Simulation summary

RPBE//rev-vdW-DF2 gives the loss of one H atom from adsorbed NH2 to the Al/Sc-terminated Al3Sc(111) surface, leaving NH* and H* an activation barrier relative to the adsorbed reactant of 1.08 eV.
r2SCAN+rVV10//rev-vdW-DF2 predicts that the reaction Ru(cyclo[CH2CHCHCHCHCH])* → Ru* + cyclo[CH2CHCHCHCHCH]* on Ru(0001) precovered with 9.8 O per nm² (cell cross-section 1.02 nm^2) (remark: the same calculation in rev-vdW-DF2 missed its lab check on clean surfaces' barriers; the barrier may be too high, as the path starts above the reactants' lowest state; the layer rearranges into a higher form than its reference, and a lower one may exist; DFT didn't follow the whole path) has an activation barrier relative to the adsorbed reactant of 2.75 eV.
rev-vdW-DF2 predicts that the reaction Mo(CH2CHCH2)Cp(CO)2* → Mo(cyclo[CCHCHCHCH])(CH2CHCH2)(CO)2* + H* on Mo(110) precovered with 4.6 H per nm² (cell cross-section 1.75 nm^2) (remark: this method missed its lab check on clean surfaces' barriers; a bond is so stretched that an adsorbate may be little more than its pieces; an adsorbed state may be short-lived; the barrier may be far too high, as the path may not begin at the reactant's lowest pose) has an activation barrier relative to the adsorbed reactant of 1.06 eV.
optB88-vdW//rev-vdW-DF2 gives the dissociation of adsorbed CCCHCHCHO into adsorbed CCCHCCHO and H on Cu(111) (remark: the same calculation in rev-vdW-DF2 missed its lab check) an activation barrier relative to the adsorbed reactant of 1.20 eV.
rev-vdW-DF2 predicts that the decomposition of surface-bound CH3OH to surface-bound CH2OH and H on Ir(111) with 13.6 coadsorbed F atoms per nm² (cell cross-section 1.03 nm^2) (remark: this method missed its lab check on clean surfaces' barriers) has an activation barrier relative to the adsorbed reactant of 0.66 eV, a reverse activation energy relative to the separately adsorbed products of 0.66 eV and a transition-state energy relative to that on the clean surface, both referenced to the gas phase of -1.33 eV.
r2SCAN+rVV10//rev-vdW-DF2 gives the reaction cyclo[CCCHCHCH]* → CHCHCHCC* on Mo/N-terminated β-Mo2N(001) (remark: the same calculation in rev-vdW-DF2 missed its lab check) an activation barrier relative to the adsorbed reactant of 1.32 eV.
RPBE//rev-vdW-DF2 predicts that the reaction Al(EtCp)Cl2* → AlCl2* + (EtCp)* on Al-terminated RuAl(100) has an activation barrier relative to the adsorbed reactant of 0.82 eV and a transition-state energy relative to the gas-phase reactant of -0.09 eV.
RPBE//rev-vdW-DF2 gives the reaction NH2N* → NH2* + N* on N/Ti-terminated TiN(100) an activation barrier relative to the adsorbed reactant of 1.18 eV.
r2SCAN+rVV10//rev-vdW-DF2 gives dissociation of adsorbed SiFI3 into SiFI2* and I* on Si-terminated TaSi2(10-12) (remark: the same calculation in rev-vdW-DF2 missed its lab check) an activation barrier relative to the adsorbed reactant of 0.22 eV and a transition-state energy relative to the gas-phase reactant of -0.42 eV.
rev-vdW-DF2 gives the reaction Al(C2H5)* → Al* + C2H5* on Al-terminated Al3Ti(110) (remark: this method missed its lab check) an activation barrier relative to the adsorbed reactant of 1.06 eV.
rev-vdW-DF2 gives the reaction SiCl2I* → SiClI* + Cl* on Si-terminated PtSi(011) (axes b < a < c) (remark: this method missed its lab check) an activation barrier relative to the adsorbed reactant of 0.33 eV.
r2SCAN+rVV10//rev-vdW-DF2 gives SiBr2Cl2* → SiBr2Cl* + Cl* on the Mo/Si-terminated (110) surface of tetragonal MoSi2 (remark: the same calculation in rev-vdW-DF2 missed its lab check; the barrier may be too low, as DFT didn't follow the whole path) an activation barrier relative to the adsorbed reactant of 0.37 eV and a transition-state energy relative to the gas-phase reactant of -1.74 eV.
rev-vdW-DF2 predicts that the reaction AlCl* → Al* + Cl* on Al-terminated θ-CuAl2(001) (remark: this method missed its lab check) has an activation barrier relative to the adsorbed reactant of 0.14 eV and a transition-state energy relative to the gas-phase reactant of -1.55 eV.
rev-vdW-DF2 predicts that dissociation of adsorbed COOH into CO2* and H* on Si-terminated Mo3Si(110) (remark: this method missed its lab check) has an activation barrier relative to the adsorbed reactant of 0.92 eV.
RPBE//rev-vdW-DF2 gives the reaction SiF2N(CH3)2* → SiFN(CH3)2* + F* on Si-terminated C49-TiSi2(021) (axes a < c < b) an activation barrier relative to the adsorbed reactant of 0.38 eV.
r2SCAN+rVV10//rev-vdW-DF2 gives C2H5(ads) → CH3(ads) + CH2(ads) on IrSi(011) with Si termination, axes b < a < c (remark: the same calculation in rev-vdW-DF2 missed its lab check) an activation barrier relative to the adsorbed reactant of 2.00 eV.
optB88-vdW//rev-vdW-DF2 gives dissociation of adsorbed AlH(CH3)2Cl into Al(CH3)2Cl* and H* on Al-terminated Al3Ta(110) (remark: the same calculation in rev-vdW-DF2 missed its lab check) an activation barrier relative to the adsorbed reactant of 0.88 eV.
r2SCAN+rVV10//rev-vdW-DF2 gives the reaction Rh(CH2CHCHCH2)(Cp)* → Rh(CH2CHCCH2)(Cp)* + H* on Rh(211) (remark: the same calculation in rev-vdW-DF2 missed its lab check; the slab's lower magnetic state isn't used) an activation barrier relative to the adsorbed reactant of 1.00 eV and a transition-state energy relative to the gas-phase reactant of -3.38 eV.
RPBE//rev-vdW-DF2 gives the loss of one O atom from adsorbed OSiO to the Al/Ni-terminated NiAl(110) surface, leaving SiO* and O* an activation barrier relative to the adsorbed reactant of 1.09 eV.
rev-vdW-DF2 gives the elementary step *BH → *B + *H on Ni(111) (remark: this method missed its lab check) an activation barrier relative to the adsorbed reactant of 0.80 eV.
rev-vdW-DF2 predicts that the reaction Ta(NH2)* → Ta* + NH2* on N-terminated ε-TaN(10-11) (remark: this method missed its lab check) has an activation barrier relative to the adsorbed reactant of 0.99 eV.
rev-vdW-DF2 predicts that C2H6(ads) → C2H5(ads) + H(ads) on Si-terminated RhSi(011) (MnP type, axes b < a < c) (remark: this method missed its lab check) has an activation barrier relative to the adsorbed reactant of 1.12 eV and a transition-state energy relative to the gas-phase reactant of 0.86 eV.
RPBE//rev-vdW-DF2 gives the splitting of surface-bound C2H4 into 2 surface-bound CH2 fragments on silicon-terminated NbSi2(10-12) an activation barrier relative to the adsorbed reactant of 1.09 eV and a transition-state energy relative to the gas-phase reactant of 0.61 eV.
RPBE//rev-vdW-DF2 predicts that the reaction Al(acac)(CH3)* → Al(acac)* + CH3* on Al/Ir-terminated IrAl(110) (acac: acetylacetonate) has an activation barrier relative to the adsorbed reactant of 0.05 eV.